Relaxed structures from a DFT study of interstitial O near the interface of amorphous HfO2 on monolayer MoS2

They can include metastable forms and reference structures, such as a clean host or a free molecule. Learned potentials proposed many of the starting structures, and made any amorphous part.

A periodic cell (H8Hf46Mo16O97S32, charge -1, net moment 1 μB), relaxed in r2SCAN+rVV10:
199
Lattice="12.6898 0 0 0 10.9897 0 0 0 19.6023" pbc="T T T"
S 1.431 1.709 1.5
S 4.584 1.712 1.527
S 7.742 1.703 1.505
S 10.941 1.713 1.501
S 6.171 4.436 1.536
S 9.354 4.415 1.529
S 12.53 4.429 1.51
S 1.434 7.181 1.504
S 7.74 7.173 1.503
S 10.936 7.157 1.468
S 12.549 9.941 1.451
S 3.023 9.953 1.509
S 6.164 9.96 1.529
S 9.349 9.963 1.47
S 3.013 4.454 1.55
S 4.577 7.211 1.553
Mo 9.347 0.788 3.042
Mo 12.523 0.773 3.034
Mo 9.344 6.268 3.047
Mo 1.425 9.023 3.041
Mo 7.761 9.021 3.038
Mo 10.952 9.014 2.992
Mo 2.996 0.793 3.074
Mo 6.173 0.788 3.083
Mo 1.417 3.526 3.084
Mo 4.594 3.53 3.098
Mo 7.761 3.524 3.08
Mo 10.946 3.523 3.086
Mo 3.007 6.283 3.099
Mo 6.171 6.278 3.084
Mo 12.526 6.27 3.051
Mo 4.594 9.037 3.094
S 9.372 9.915 4.542
S 1.382 1.684 4.606
S 4.583 1.694 4.647
S 7.77 1.69 4.635
S 10.93 1.664 4.619
S 6.185 4.451 4.644
S 9.352 4.451 4.633
S 12.524 4.457 4.639
S 1.408 7.203 4.626
S 7.772 7.203 4.615
S 10.925 7.203 4.57
S 6.2 9.938 4.638
S 12.52 9.918 4.562
S 2.988 9.953 4.631
S 3.008 4.444 4.66
S 4.598 7.206 4.657
H 9.388 10.224 6.712
O 2.476 1.72 7.104
H 11.242 7.119 7.089
O 12.338 2.509 7.245
H 9.549 3.266 7.2
H 6.36 5.263 7.431
O 12.151 7.245 7.388
O 12.043 10.517 7.364
O 3.651 6.514 7.528
O 4.475 9.408 7.502
O 9.377 10.838 7.454
O 6.723 6.157 7.56
O 5.326 3.727 7.704
O 1.654 4.503 7.66
O 1.927 9.451 7.833
Hf 3.201 0.103 7.942
Hf 11.072 1.158 7.888
O 9.381 2.713 7.98
O 5.167 0.89 8.065
Hf 3.639 4.661 8.198
Hf 1.244 2.548 8.445
O 11.081 4.839 8.367
O 7.506 8.917 8.433
Hf 12.664 9.025 8.405
Hf 0.182 5.588 8.582
Hf 6.476 2.406 8.679
Hf 3.332 8.056 8.666
Hf 5.868 10.079 8.873
O 1.354 7.281 9.075
Hf 7.192 7.016 9.223
O 7.413 0.589 9.254
O 9.087 6.297 9.363
O 10.66 8.747 9.362
Hf 9.025 10.008 9.412
O 1.969 0.791 9.477
O 12.577 1.304 9.537
O 3.08 3.131 9.529
O 7.497 4.106 9.51
O 10.293 0.61 9.643
Hf 9.602 4.302 9.566
O 5.276 7.852 9.618
O 3.873 10.25 9.757
O 0.724 4.091 10.066
O 3.581 5.513 10.065
O 0.475 9.52 10.326
O 12.146 6.411 10.387
O 5.82 2.395 10.533
O 11.026 3.126 10.653
O 8.418 8.419 10.802
Hf 10.175 7.278 10.882
O 3.05 8.022 10.885
O 6.099 10.193 10.91
O 6.56 6.056 11.021
Hf 0.934 0.405 11.2
O 8.425 2.518 11.193
Hf 0.91 7.707 11.162
Hf 2.683 3.944 11.305
Hf 10.178 1.505 11.43
O 10.187 5.279 11.391
Hf 4.627 6.643 11.367
O 8.758 10.826 11.38
Hf 6.955 0.934 11.531
Hf 6.814 4.031 11.525
Hf 12.1 4.618 11.671
Hf 4.122 9.887 11.691
O 1.665 2.201 12.048
O 1.413 5.518 11.955
O 4.784 4.393 12.15
O 11.596 8.131 12.101
O 11.921 0.64 12.301
O 2.172 10.271 12.348
O 5.258 8.375 12.476
Hf 8.152 9.224 12.718
O 4.75 0.479 12.762
O 8.123 4.61 13.048
O 9.187 7.33 12.982
O 1.446 7.88 13.045
O 6.684 2.434 13.108
O 3.677 6.469 13.242
O 9.721 1.605 13.417
O 12.217 3.511 13.377
O 7.225 10.874 13.368
O 9.879 9.717 13.519
O 2.678 3.959 13.579
O 12.129 6.077 13.653
Hf 1.708 6.032 14.007
Hf 10.986 7.88 14.02
Hf 1.239 2.529 14.11
Hf 11.066 0.234 14.209
O 5.958 5.88 14.197
Hf 8.434 2.955 14.303
Hf 1.58 9.433 14.328
Hf 5.793 0.826 14.43
Hf 4.537 4.412 14.363
Hf 7.997 6.231 14.391
Hf 4.975 7.679 14.359
O 7.116 8.257 14.42
O 12.217 9.502 14.544
O 1.665 0.499 14.614
O 3.515 9.064 14.815
O 4.641 2.434 15.066
O 9.94 6.143 15.136
Hf 11.488 4.727 15.188
O 0.86 4.5 15.308
O 12.373 1.669 15.352
O 1.344 7.495 15.377
O 10.108 3.223 15.492
O 7.777 4.49 15.532
O 3.329 5.664 15.504
O 7.398 1.749 15.566
O 5.622 10.246 15.682
O 10.077 0.481 15.877
O 9.855 8.694 15.923
O 2.183 2.542 16.085
O 11.942 6.503 16.407
O 5.169 7.725 16.379
O 7.784 6.893 16.496
O 5.234 4.413 16.589
Hf 7.019 8.85 16.583
O 1.591 9.637 16.608
Hf 1.207 0.672 16.694
Hf 3.83 9.469 16.843
Hf 11.15 2.037 17.049
Hf 4.171 2.428 17.065
Hf 10.125 7.081 17.11
O 11.772 4.038 17.168
Hf 0.775 7.687 17.237
O 7.992 10.469 17.241
O 3.276 0.484 17.271
Hf 1.162 3.932 17.279
Hf 7.132 5.02 17.331
O 12.01 0.067 17.419
Hf 3.731 5.923 17.444
Hf 10.189 10.137 17.428
Hf 7.668 1.506 17.52
O 2.992 7.863 17.793
O 5.721 1.536 17.917
O 1.562 5.87 17.851
O 11.578 8.418 17.944
O 0.485 2.158 18.002
O 3.177 3.931 18.052
O 9.684 1.239 18.231
O 7.761 3.393 18.161
O 9.12 5.613 18.208
O 5.579 9.346 18.154
O 8.941 8.453 18.313
O 5.586 6.038 18.52
H 9.502 4.824 18.61
H 5.792 10.188 18.581
H 5.734 6.877 18.978
H 8.791 8.205 19.231

A periodic cell (H8Hf46Mo16O97S32), relaxed in r2SCAN+rVV10:
199
Lattice="12.6898 0 0 0 10.9897 0 0 0 19.6023" pbc="T T T"
S 1.389 1.556 1.511
S 4.546 1.562 1.521
S 7.713 1.555 1.499
S 10.91 1.565 1.522
S 2.971 4.299 1.549
S 6.134 4.289 1.521
S 9.326 4.271 1.522
S 12.497 4.281 1.516
S 1.397 7.035 1.504
S 7.714 7.031 1.488
S 10.908 7.016 1.469
S 4.538 7.063 1.542
S 2.986 9.807 1.505
S 6.13 9.811 1.522
S 9.322 9.823 1.479
S 12.515 9.799 1.461
Mo 9.311 6.125 3.041
Mo 1.393 8.874 3.043
Mo 7.726 8.874 3.032
Mo 10.921 8.866 3.001
Mo 2.963 0.642 3.075
Mo 6.139 0.64 3.076
Mo 9.308 0.642 3.052
Mo 12.49 0.62 3.054
Mo 1.382 3.377 3.092
Mo 4.56 3.382 3.091
Mo 7.726 3.381 3.067
Mo 10.911 3.383 3.093
Mo 2.973 6.134 3.093
Mo 6.139 6.132 3.067
Mo 12.494 6.125 3.055
Mo 4.561 8.89 3.085
S 9.331 9.761 4.543
S 1.355 1.531 4.614
S 4.553 1.546 4.641
S 10.886 1.522 4.635
S 7.726 1.551 4.63
S 6.153 4.309 4.631
S 9.309 4.311 4.628
S 12.49 4.315 4.643
S 1.381 7.053 4.626
S 4.57 7.057 4.642
S 7.735 7.056 4.604
S 10.89 7.052 4.575
S 2.96 9.798 4.628
S 6.165 9.79 4.63
S 12.492 9.76 4.573
S 2.98 4.298 4.659
H 9.029 10.143 6.678
H 11.278 7.274 7.048
O 2.462 1.77 7.147
H 9.106 3.321 7.154
O 11.969 10.545 7.317
O 12.215 2.5 7.356
H 6.367 5.328 7.429
O 12.168 7.354 7.414
O 9.22 10.78 7.374
O 3.647 6.538 7.541
O 4.481 9.486 7.539
Hf 10.856 1.131 7.593
O 1.637 4.557 7.64
O 6.719 6.226 7.56
O 5.373 3.77 7.733
O 9.041 2.74 7.931
O 1.954 9.58 7.901
Hf 3.29 0.183 7.966
O 5.275 0.943 8.019
Hf 3.666 4.674 8.202
Hf 1.21 2.66 8.396
O 11.082 4.853 8.372
Hf 12.687 9.136 8.449
O 7.541 8.941 8.462
Hf 6.624 2.478 8.635
Hf 0.162 5.665 8.569
Hf 3.344 8.092 8.653
Hf 5.928 10.132 8.89
O 1.36 7.351 9.065
Hf 7.214 7.025 9.245
O 7.475 0.611 9.267
O 9.125 6.34 9.377
O 10.721 8.807 9.396
Hf 9.079 10.031 9.401
O 10.45 0.684 9.473
O 0.33 1.043 9.495
O 3.086 3.139 9.513
O 7.49 4.264 9.535
O 1.83 0.86 9.559
Hf 9.61 4.329 9.599
O 5.285 7.938 9.612
O 3.899 10.512 9.815
O 0.754 4.119 10.044
O 3.618 5.528 10.063
O 12.174 6.43 10.39
O 0.546 9.548 10.397
O 5.919 2.433 10.491
O 11.117 3.14 10.61
O 8.469 8.464 10.798
Hf 10.21 7.299 10.903
O 3.083 8.088 10.853
O 6.181 10.221 10.92
O 8.526 2.582 11.068
O 6.563 6.137 11.062
Hf 0.946 7.717 11.175
Hf 2.735 3.964 11.308
O 8.873 10.877 11.325
Hf 1.016 0.362 11.412
Hf 10.253 1.525 11.352
O 10.226 5.286 11.388
Hf 4.63 6.704 11.369
Hf 7.05 0.989 11.485
Hf 6.825 4.086 11.523
Hf 12.146 4.625 11.66
Hf 4.207 9.949 11.7
O 1.458 5.533 11.947
O 1.722 2.207 12.076
O 4.805 4.398 12.143
O 11.642 8.148 12.105
O 11.95 0.646 12.29
O 2.281 10.243 12.445
O 5.293 8.415 12.486
Hf 8.184 9.249 12.707
O 4.795 0.527 12.764
O 8.166 4.643 13.024
O 9.235 7.354 12.965
O 6.777 2.46 13.053
O 1.482 7.896 13.06
O 3.713 6.504 13.235
O 9.78 1.663 13.34
O 7.296 10.921 13.325
O 12.278 3.538 13.373
O 9.905 9.747 13.509
O 2.714 3.996 13.588
O 12.178 6.105 13.668
Hf 1.742 6.05 14.013
Hf 11.025 7.911 14.023
Hf 1.283 2.566 14.142
Hf 11.072 0.271 14.207
O 5.997 5.903 14.189
Hf 8.494 2.993 14.281
Hf 5.866 0.851 14.418
Hf 4.574 4.444 14.379
Hf 8.04 6.255 14.377
Hf 5.02 7.705 14.369
O 7.168 8.281 14.402
Hf 1.615 9.423 14.383
O 12.245 9.545 14.525
O 1.683 0.51 14.617
O 3.551 9.058 14.855
O 4.697 2.454 15.05
O 9.986 6.174 15.127
Hf 11.533 4.756 15.2
O 0.904 4.519 15.325
O 12.406 1.697 15.353
O 1.353 7.502 15.399
O 7.455 1.782 15.537
O 10.157 3.247 15.478
O 7.823 4.514 15.512
O 3.372 5.711 15.503
O 5.678 10.26 15.645
O 10.094 0.519 15.868
O 9.906 8.719 15.913
O 2.225 2.557 16.09
O 11.973 6.503 16.445
O 5.231 7.748 16.389
O 7.834 6.911 16.478
O 5.273 4.436 16.567
Hf 7.069 8.87 16.579
O 1.616 9.647 16.63
Hf 1.241 0.685 16.699
Hf 3.878 9.482 16.86
Hf 11.19 2.058 17.052
Hf 4.216 2.437 17.052
Hf 10.152 7.1 17.11
O 11.813 4.048 17.177
O 8.037 10.498 17.218
O 3.316 0.499 17.265
Hf 1.203 3.945 17.296
Hf 7.177 5.039 17.316
Hf 0.803 7.694 17.265
O 12.038 0.084 17.404
Hf 10.22 10.157 17.422
Hf 7.72 1.532 17.497
Hf 3.775 5.938 17.451
O 3.036 7.876 17.799
O 5.771 1.543 17.89
O 1.606 5.881 17.868
O 0.526 2.167 18.009
O 3.229 3.945 18.043
O 11.596 8.437 17.955
O 7.801 3.413 18.146
O 5.63 9.408 18.138
O 9.723 1.256 18.231
O 9.152 5.631 18.209
O 8.942 8.472 18.287
O 5.638 6.035 18.513
H 5.834 10.271 18.529
H 9.531 4.847 18.623
H 5.796 6.849 19.008
H 8.787 8.237 19.208

A periodic cell (H8Hf46Mo16O97S32), relaxed in r2SCAN+rVV10:
199
Lattice="12.6898 0 0 0 10.9897 0 0 0 19.6023" pbc="T T T"
S 1.458 1.548 1.521
S 7.763 1.547 1.48
S 10.981 1.549 1.498
S 4.603 1.558 1.527
S 6.184 4.285 1.518
S 9.384 4.264 1.501
S 12.57 4.272 1.507
S 1.462 7.028 1.5
S 7.768 7.024 1.483
S 10.974 7.008 1.456
S 4.596 7.052 1.547
S 3.053 9.802 1.501
S 6.193 9.804 1.52
S 9.386 9.802 1.461
S 12.586 9.794 1.457
S 3.031 4.291 1.556
Mo 9.366 0.629 3.019
Mo 7.787 3.373 3.05
Mo 9.373 6.117 3.025
Mo 12.556 6.116 3.046
Mo 1.462 8.866 3.04
Mo 7.792 8.865 3.027
Mo 10.989 8.858 2.99
Mo 3.03 0.63 3.082
Mo 6.198 0.635 3.073
Mo 12.556 0.612 3.055
Mo 1.446 3.368 3.099
Mo 4.618 3.377 3.099
Mo 10.97 3.373 3.067
Mo 3.029 6.126 3.096
Mo 6.201 6.124 3.07
Mo 4.622 8.881 3.079
S 9.404 9.758 4.531
S 1.425 1.52 4.638
S 7.796 1.545 4.606
S 10.927 1.515 4.591
S 6.222 4.297 4.631
S 9.374 4.299 4.608
S 12.539 4.303 4.629
S 1.434 7.049 4.626
S 4.628 7.047 4.644
S 7.805 7.047 4.596
S 10.95 7.042 4.559
S 3.031 9.783 4.622
S 6.228 9.784 4.627
S 12.561 9.751 4.569
S 4.616 1.54 4.65
S 3.035 4.298 4.665
H 8.9 10.07 6.685
H 8.901 3.431 7.146
H 11.123 7.373 7.093
O 11.891 2.485 7.215
O 1.756 9.159 7.226
O 11.568 10.565 7.164
O 8.896 10.784 7.333
O 2.523 2.521 7.385
H 6.206 5.454 7.388
O 12.034 7.478 7.395
Hf 10.498 1.159 7.489
O 6.73 6.268 7.503
O 1.432 4.856 7.642
O 3.616 6.46 7.686
O 5.31 3.861 7.804
O 1.598 10.525 7.782
O 8.826 2.797 7.88
O 4.04 9.925 8.111
O 5.18 1.137 8.228
Hf 0.74 2.978 8.286
Hf 3.479 4.498 8.263
Hf 12.569 9.343 8.288
O 11.052 4.905 8.415
Hf 3.139 0.934 8.533
O 7.471 8.929 8.522
Hf 3.195 8.111 8.584
Hf 6.616 2.622 8.661
Hf 0.059 5.912 8.654
Hf 5.882 10.192 8.851
O 1.238 7.586 9.133
O 7.429 0.636 9.284
O 0.994 1.334 9.339
Hf 7.156 6.957 9.256
O 10.363 0.716 9.4
O 9.111 6.417 9.42
O 10.653 8.829 9.391
Hf 9.021 10.011 9.409
O 5.235 7.982 9.513
O 7.456 4.433 9.572
O 3.186 2.968 9.729
Hf 9.593 4.387 9.67
O 0.598 4.251 9.934
O 3.59 5.441 10.183
O 0.361 9.827 10.22
O 3.06 0.26 10.435
O 5.949 2.529 10.52
O 11.119 3.157 10.607
O 12.209 6.567 10.565
O 3.021 8.297 10.735
O 5.663 10.564 10.769
O 8.407 8.5 10.864
O 8.533 2.642 10.984
Hf 10.194 7.341 10.956
O 6.425 6.181 11.104
Hf 1.079 0.565 11.181
Hf 0.819 8.118 11.187
Hf 10.265 1.535 11.316
Hf 4.53 6.915 11.251
O 8.834 10.893 11.318
Hf 7.058 1.022 11.409
O 10.237 5.325 11.39
Hf 2.964 3.896 11.515
Hf 6.814 4.134 11.579
Hf 12.2 4.651 11.692
Hf 3.93 10.136 11.877
O 1.481 5.258 12.066
O 11.585 8.344 12.142
O 11.972 0.724 12.213
O 1.72 2.269 12.15
O 4.883 4.171 12.338
O 1.886 10.116 12.417
O 5.164 8.55 12.46
Hf 8.215 9.255 12.773
O 6.833 2.372 13.039
O 8.177 4.634 13.046
O 9.258 7.356 12.997
O 1.464 7.801 13.025
O 4.409 0.535 13.125
O 3.719 6.485 13.115
O 7.038 10.813 13.141
O 9.75 1.657 13.296
O 12.239 3.528 13.414
O 12.127 6.114 13.641
O 9.881 9.81 13.568
O 2.8 3.929 13.746
Hf 1.777 6.013 13.995
Hf 11.02 7.911 14.075
Hf 11.124 0.326 14.155
Hf 1.282 2.551 14.174
O 5.997 5.914 14.198
Hf 8.498 2.968 14.306
Hf 4.983 7.694 14.305
Hf 5.85 0.834 14.444
Hf 8.026 6.248 14.403
O 7.15 8.277 14.386
Hf 1.545 9.389 14.382
Hf 4.638 4.409 14.488
O 12.204 9.557 14.573
O 1.666 0.478 14.659
O 3.511 9.053 14.808
O 4.775 2.444 15.173
Hf 11.53 4.734 15.177
O 9.959 6.123 15.152
O 0.909 4.516 15.332
O 12.408 1.701 15.374
O 1.313 7.486 15.376
O 7.486 1.731 15.547
O 10.146 3.223 15.483
O 7.76 4.486 15.517
O 3.423 5.803 15.473
O 5.672 10.266 15.676
O 10.14 0.499 15.837
O 9.9 8.665 15.89
O 2.223 2.529 16.131
O 5.207 7.767 16.337
O 11.958 6.5 16.42
O 7.813 6.892 16.478
O 5.254 4.462 16.624
Hf 7.04 8.85 16.584
O 1.607 9.62 16.641
Hf 1.235 0.659 16.72
Hf 3.86 9.457 16.83
Hf 11.187 2.041 17.062
Hf 4.196 2.388 17.123
Hf 10.144 7.067 17.118
O 11.8 4.04 17.171
O 8.039 10.476 17.176
O 3.306 0.469 17.306
Hf 1.188 3.93 17.307
Hf 7.167 5.033 17.339
Hf 0.791 7.68 17.252
O 12.035 0.07 17.427
Hf 10.222 10.138 17.379
Hf 7.713 1.503 17.518
Hf 3.768 5.938 17.451
O 3.034 7.864 17.797
O 5.771 1.518 17.948
O 1.595 5.873 17.854
O 11.583 8.418 17.943
O 0.505 2.158 18.028
O 7.8 3.394 18.14
O 3.214 3.943 18.058
O 5.611 9.364 18.144
O 9.709 1.222 18.219
O 9.134 5.62 18.23
O 8.929 8.461 18.267
O 5.637 6.084 18.508
H 9.511 4.829 18.635
H 5.807 10.221 18.552
H 5.787 6.916 18.974
H 8.787 8.251 19.195

A periodic cell (H8Hf46Mo16O97S32), relaxed in r2SCAN+rVV10:
199
Lattice="12.6898 0 0 0 10.9897 0 0 0 19.6023" pbc="T T T"
S 1.105 1.28 1.501
S 4.276 1.289 1.495
S 7.459 1.297 1.498
S 10.635 1.303 1.541
S 2.682 4.025 1.502
S 5.865 4.034 1.489
S 9.054 4.036 1.516
S 12.214 4.032 1.497
S 1.11 6.787 1.478
S 4.27 6.792 1.5
S 7.463 6.793 1.495
S 10.634 6.785 1.486
S 2.706 9.54 1.486
S 5.866 9.539 1.524
S 12.222 9.547 1.479
S 9.041 9.566 1.532
Mo 2.693 5.867 3.042
Mo 5.869 5.87 3.042
Mo 12.223 5.872 3.045
Mo 1.117 8.615 3.035
Mo 10.648 8.615 3.038
Mo 2.693 0.372 3.057
Mo 5.866 0.379 3.061
Mo 9.033 0.394 3.079
Mo 12.221 0.364 3.068
Mo 1.105 3.115 3.062
Mo 4.278 3.12 3.053
Mo 7.451 3.13 3.054
Mo 10.638 3.14 3.083
Mo 9.043 5.879 3.052
Mo 4.28 8.619 3.06
Mo 7.446 8.615 3.06
S 1.1 1.275 4.609
S 4.278 1.287 4.612
S 7.438 1.307 4.628
S 10.624 1.298 4.633
S 2.696 4.046 4.605
S 5.86 4.046 4.606
S 9.033 4.058 4.622
S 12.231 4.062 4.622
S 1.123 6.785 4.601
S 4.283 6.778 4.604
S 7.45 6.786 4.604
S 10.633 6.788 4.599
S 2.692 9.525 4.613
S 5.866 9.533 4.628
S 9.047 9.51 4.584
S 12.232 9.509 4.59
H 8.953 10.066 6.71
H 11.342 7.574 6.953
O 2.078 2.055 7.14
O 3.423 2.651 7.138
H 9.007 3.461 7.147
O 11.922 10.734 7.208
O 11.936 2.639 7.357
O 12.216 7.637 7.36
O 9.142 10.759 7.352
Hf 10.673 1.19 7.501
H 6.324 5.482 7.487
O 6.778 6.345 7.564
O 1.54 4.749 7.657
O 3.593 6.62 7.716
O 8.932 2.865 7.913
O 5.461 3.987 7.888
O 4.348 9.961 7.858
O 1.97 9.972 7.993
O 5.321 1.175 8.301
Hf 3.596 4.638 8.256
Hf 3.247 0.795 8.36
O 11.159 5.04 8.406
Hf 0.067 9.439 8.4
Hf 0.76 2.988 8.54
O 7.62 8.99 8.512
Hf 0.189 5.98 8.581
Hf 3.3 8.33 8.6
Hf 6.725 2.676 8.679
Hf 6.055 10.258 8.862
O 1.33 7.68 9.06
O 7.596 0.698 9.287
Hf 7.268 7.051 9.287
O 10.497 0.756 9.42
O 0.928 1.207 9.36
O 9.206 6.483 9.429
O 10.775 8.893 9.434
Hf 9.158 10.075 9.431
O 5.333 8.129 9.545
O 2.951 3.096 9.592
O 7.576 4.501 9.612
Hf 9.701 4.454 9.65
O 0.694 4.421 9.998
O 3.749 5.481 10.188
O 3.206 0.283 10.318
O 0.455 9.813 10.375
O 6.061 2.591 10.54
O 12.286 6.641 10.494
O 11.271 3.225 10.561
O 3.101 8.351 10.724
O 5.842 10.636 10.788
O 8.505 8.569 10.877
O 8.675 2.706 10.99
Hf 10.298 7.411 10.953
O 6.514 6.27 11.116
Hf 1.217 0.585 11.21
Hf 0.926 8.073 11.196
Hf 10.406 1.608 11.309
Hf 4.623 7.003 11.253
O 8.977 10.962 11.344
Hf 7.207 1.1 11.425
O 10.338 5.383 11.392
Hf 3.006 3.991 11.472
Hf 6.906 4.213 11.588
Hf 12.282 4.756 11.714
Hf 4.092 10.243 11.85
O 1.593 5.416 12.046
O 1.839 2.332 12.136
O 12.112 0.8 12.231
O 11.701 8.349 12.163
O 4.955 4.227 12.319
O 5.251 8.635 12.471
O 2.116 10.241 12.47
Hf 8.341 9.334 12.783
O 6.957 2.461 13.043
O 8.285 4.715 13.043
O 9.364 7.431 13.009
O 1.583 7.903 13.042
O 4.57 0.652 13.079
O 3.832 6.563 13.119
O 7.184 10.902 13.168
O 9.883 1.739 13.294
O 12.362 3.602 13.406
O 12.247 6.175 13.636
O 10.019 9.874 13.568
O 2.873 4.034 13.717
Hf 1.887 6.103 14.01
Hf 11.137 7.98 14.089
Hf 11.249 0.399 14.152
Hf 1.396 2.627 14.171
O 6.104 5.982 14.192
Hf 8.62 3.05 14.297
Hf 5.093 7.77 14.315
Hf 5.971 0.922 14.446
Hf 8.135 6.323 14.401
O 7.255 8.352 14.386
Hf 1.677 9.484 14.389
Hf 4.728 4.489 14.457
O 12.33 9.632 14.576
O 1.787 0.57 14.674
O 3.63 9.126 14.839
O 4.874 2.53 15.155
Hf 11.644 4.811 15.186
O 10.07 6.192 15.151
O 1.018 4.601 15.338
O 12.524 1.784 15.376
O 1.432 7.572 15.384
O 7.602 1.818 15.543
O 10.265 3.3 15.486
O 7.883 4.561 15.518
O 3.534 5.885 15.47
O 5.787 10.346 15.666
O 10.257 0.576 15.829
O 10.002 8.739 15.887
O 2.339 2.622 16.129
O 12.065 6.595 16.399
O 5.327 7.842 16.35
O 7.928 6.969 16.478
O 5.363 4.54 16.612
Hf 7.157 8.931 16.577
Hf 1.35 0.747 16.73
O 1.716 9.707 16.652
Hf 3.976 9.546 16.842
Hf 11.299 2.126 17.06
Hf 4.309 2.485 17.113
Hf 10.247 7.137 17.119
O 11.912 4.128 17.176
O 8.155 10.56 17.171
O 3.415 0.558 17.305
Hf 1.305 4.018 17.308
Hf 7.269 5.107 17.332
Hf 0.901 7.767 17.253
O 12.143 0.156 17.437
Hf 10.333 10.215 17.358
Hf 7.815 1.585 17.512
Hf 3.883 6.028 17.451
O 1.705 5.962 17.85
O 3.148 7.952 17.802
O 5.87 1.587 17.935
O 11.684 8.49 17.942
O 0.621 2.248 18.03
O 3.331 4.038 18.058
O 5.737 9.475 18.132
O 9.81 1.322 18.205
O 7.874 3.469 18.153
O 9.244 5.676 18.225
O 9.037 8.536 18.251
O 5.746 6.157 18.51
H 5.927 10.348 18.508
H 9.618 4.885 18.63
H 5.914 6.981 18.983
H 8.917 8.414 19.198
